[r²SCAN] Sr2CoGaN (space group P4/mmm): bulk modulus = 59 GPa
[r²SCAN] LaMg₂InSi (space group I4mm, No. 107): bulk modulus = 59 GPa
[r2SCAN+rVV10] C₁₃H₂₁NO₃ (space group P2₁, No. 4): bulk modulus = 11 GPa
[r²SCAN] ordered SrMg₀.₅Zn₁.₅Sn₂ (space group P-4m2, No. 115): bulk modulus = 51 GPa
[r²SCAN] Nd2Ru2O7 (space group Fd-3m): bulk modulus = 201 GPa
[r²SCAN] TaCo₂B₄ (space group Immm, No. 71): bulk modulus = 313 GPa
[r²SCAN] YRuGa₄ (space group Pmma, No. 51): bulk modulus = 106 GPa
[r²SCAN] MgRh2Ga2 (space group P4/mbm): bulk modulus = 158 GPa